Y3SbSe6 (Pm) | r2SCAN+rVV10 | formation energy from the elements -1.7 eV atom⁻¹
Rb2HgGePo4 (I-42m) | r2SCAN+rVV10 | formation energy from the elements -0.5 eV atom⁻¹
ErRhTe (F-43m) | PBE | formation energy from the elements -1.1 eV atom⁻¹
Cs2SnI6 (Fm-3m) | r2SCAN+rVV10 | formation energy from the elements -1.1 eV atom⁻¹